DFT results

DFT (r2SCAN) predicts that FeRh2Se4 (Cm) has an average volume per atom of 18.3 Å3/atom.
r²SCAN+U predicts that NpPaCr2O8 (#5) has an average volume per atom of 11.7 Å3/atom.
DFT (r2SCAN) predicts that Au2Sr6O (#14) has an average volume per atom of 33.2 Å3/atom.
DFT (r2SCAN) gives GaCo3Ti2 (#164) an average volume per atom of 12.6 Å3/atom.
DFT (r2SCAN) predicts that USc2NbC4 (P2/m) has an average volume per atom of 12.9 Å3/atom.
DFT (r2SCAN) gives Bi3MgZn2O8 (P-1) an average volume per atom of 14.6 Å3/atom.
r²SCAN+rVV10 predicts that C10H14O3 (P21) has an average volume per atom of 8.0 Å3/atom.
DFT (r2SCAN) predicts that MnMgP (#129) has an average volume per atom of 15.4 Å3/atom.
DFT (r2SCAN) predicts that Au4AgCu3 (#51) has an average volume per atom of 15.3 Å3/atom.
r²SCAN+rVV10 gives PtRhSe4 (C2/m) an average volume per atom of 19.9 Å3/atom.
DFT (r2SCAN) gives PdFr3F5 (#127) an average volume per atom of 24.4 Å3/atom.
DFT (r2SCAN) gives YbHf2H7 (I4mm) an average volume per atom of 8.6 Å3/atom.